DFT (r2SCAN) run on Ti2Pd2InSb (Fdd2), neutral Ti-on-Pd antisite, 24-atom cell (remark: doubtful: the moment doesn't fit the electron count, so bands are partly filled on this k-mesh) finished: net spin magnetic moment per cell = 4.333 μB, largest atomic spin magnetic moment = 1.298 μB
r²SCAN+D3(BJ) run on YInSe3 (R3m), As_{Se} defect (next to 1 In), 1 in 21 finished: a-axis lattice constant = 4.126 Å, c-axis lattice parameter = 29.17 Å, mean nearest-neighbor distance dNN of the dopant site = 2.502 Å, lattice volume change on a per-atom basis = 0.117 %
optB88-vdW run on YRhAl4Ge2(11-20) surface (R-3m), 10.2 Å film (remark: doubtful) finished: electronic density of states near the Fermi level (within about 0.2 eV) = 0.335 states/eV per atom
DFT (r2SCAN) run on CoAuSn2 (P-3m1), Ru_{Co} defect, 1 in 9 finished: a-axis lattice constant = 4.095 Å, c-axis lattice parameter = 5.355 Å, ⟨dNN⟩ (dopant site, 8-fold coordination) = 2.683 Å, lattice volume change on a per-atom basis = 0.908 %
hybrid DFT (HSE06) run on La5GaAl2 (I4/mcm), neutral V_{La} defect (6-fold site), 32-atom cell, from the pure elements (remark: doubtful: it includes the strain energy of another functional's geometry) finished: formation energy = 1.50 eV
DFT (r2SCAN) run on CSi7 (C2/m) finished: mean atomic volume = 18.6 Å^3/atom
TM run on Au6Ag2Ge(1 1 0) surface (Cmmm), 13.8 Å film (remark: doubtful: it includes the strain energy of another functional's geometry) finished: E_surf = 1.13 J/m^2
DFT (r2SCAN) run on ZnAg2SiS4 (Fmm2) finished: calculated band gap = 1.66 eV [lab value: ZnAg2SiS4 (monoclinic, Pc): band gap = 3.28 eV (direct)]
DFT (PBEsol) run on HfCoAl2 (P4/mmm), neutral B_{i} defect, 32-atom cell (remark: doubtful) finished: DOS spin polarization near EF = 0.48 %, net spin magnetic moment per cell = 1.627 μB
LC-ωPBE run on orthorhombic CaZrO3 (Pnma), Cd substituting for Zr, 1 in 8 (remark: doubtful) finished: calculated maximum bandgap in the neighbourhood of the Fermi energy = 5.319 eV
hybrid DFT (HSE06) run on HfTi2Al2, (100) film, about 7 Å thick (on the ordered crystal's own axes), with Ga for the outermost Al finished: electronic density of states near the Fermi level (within about 0.2 eV) = 0.653 states/eV per atom
DFT (r2SCAN) run on cubic titanium trialuminide, Nb_{Al} defect, 1 in 24 finished: a-axis lattice constant = 3.971 Å, ⟨dNN⟩ (dopant site, 12-fold coordination) = 2.807 Å, lattice volume change on a per-atom basis = 1.099 %
PET-OMat-S (machine-learned potential) run on SrLaCuTe3 (P21/m) (remark: without LO-TO splitting) finished: ω_max(Γ) = 148 1/cm
PBEsol+DMFT run on vanadium sesquioxide(1 0 0) surface (C2/m), 9.9 Å film finished: largest persistent d-electron local moment in the paramagnet = 0.683 μB, largest instantaneous d-shell magnetic moment = 1.796 μB, m*/m_band = 1.793
BLYP+D3 run on BiSb5Se9 (P31m) finished: electron band mass = 0.16 m_0
hybrid DFT (HSE06) run on ScW(1 0 0) surface (P4/nmm), 11.2 Å film (remark: doubtful: it includes the strain energy of another functional's geometry) finished: E_surf = 2.35 J/m^2